[DFT (PBEsol)] La4YSn3 (I4/mcm): calculated band gap = 0.0 eV
[DFT (PBEsol)] ZrTeS4, neutral antisite Te on the Zr sublattice (TeZr) in a sheet, 36-atom cell: ionization energy = 6.1 eV
[DFT (PBEsol)] bismuth indate (BiInO3) (R3c, rhombohedral): formation energy = -1.5 eV/atom
[r2SCAN meta-GGA] barium hydride nitride (Ba2NH) (P-3m1, trigonal), N-site As (AsN), 1 in 9: lattice constant a = 3.984 Å, lattice constant c = 7.006 Å, mean distance from the doped site to its 6 nearest neighbours = 3.038 Å, change in volume per atom = 4.707 %
[EAM (force field)] Cu11Al (P-62m): shear modulus (Hill average) = 45.11 GPa, Young's modulus (Hill average) = 122.0 GPa, elastic constant C11 = 205.5 GPa, elastic constant C12 = 127.3 GPa, elastic constant C13 = 87.75 GPa, elastic constant C33 = 221.8 GPa
[HSE06 hybrid DFT] BaCaAg2S2F2 (P4mm): calculated band gap = 2.3 eV
[HSE06 hybrid DFT] SnCd2GeAs4(100) (I-42m, tetragonal), 11.8 Å film (remark: doubtful: it includes the strain energy of another functional's geometry): surface energy = 0.6 J/m2
[HISS] La2PtCu3 (Fmmm), Au substituting for Pt, 1 in 6: density of states within about 0.4 eV of the Fermi level = 0.505 states/eV per atom
[HSE06 hybrid DFT] Y2PTe (R-3m): calculated band gap = 0.0 eV
[mBEEF] B2 TbMg: net magnetic moment = 3.2 μB/atom
[r²SCAN-L] WTaSe2Te2 (P3m1, trigonal): density of states within about 0.4 eV of the Fermi level = 0.411 states/eV per atom
[r2SCAN meta-GGA] double perovskite IrCeSr2O6(010), 5.8 Å film: largest spin moment on one atom = 0.452 μB
[DFT (PBEsol)] TaMnPt2 (P4/mmm), neutral Mn vacancy, 32-atom cell: density of states within about 0.4 eV of the Fermi level = 0.509 states/eV per atom, spin polarisation near the Fermi level = -37.89 %, net spin moment of the cell = 12.11 μB, largest spin moment on one atom = 2.293 μB
[r2SCAN meta-GGA] Ca2Rh intermetallic (I4/mcm, tetragonal): density of states within about 0.4 eV of the Fermi level = 0.543 states/eV per atom
[BLYP] strontium aluminum antimonide Sr6AlSb2 (P-62m, hexagonal), (10-10) surface, 7.5 Å film: density of states within about 0.2 eV of the Fermi level = 0.437 states/eV per atom
[HSE06 hybrid DFT] ThPtIn intermetallic (P-62m, hexagonal), (10-10) surface, 6.5 Å film: work function = 3.1 eV
[HSE06 hybrid DFT] rhodium(III) fluoride (RhF3) (Fd-3m, cubic), F-site O (OF), 1 in 24: substitution energy = 1.9 eV
[r²SCAN+rVV10] Sn2Pb2SeTe3(010) (C2/m, monoclinic), 11.1 Å film: electron affinity = 4.3 eV
[MACE-MPA-0 (machine-learned potential)] Lu2Si2O7 (P21/m), N substituting for O (site 5 of 5), 1 in 28: substitution energy = 4.8 eV
[rMS-RPBEl] yttrium silicide Y5Si3 (I4/mcm, tetragonal), neutral N in an interstitial position (N_i), 32-atom cell: density of states within about 0.4 eV of the Fermi level = 0.930 states/eV per atom
[r²SCAN+SOC] AlB2-type zirconium boride (P6/mmm, hexagonal), Zr-site Ga (GaZr), 1 in 8: substitution energy = 5.4 eV
[DFT (PBEsol)] In2Al4N5As (P1, triclinic): energy of mixing from In6N5As and Al6N5As in the P31m structure = 19.78 meV/atom
[DFT (PBEsol)] Fe2BiSb3F16 (Cm): volume = 15 Å³/atom
[PET-MAD-S 1.6 (machine-learned potential)] CsLiTlBi (R3m), (11-20) surface, 7.3 Å film: surface energy = 0.3 J/m2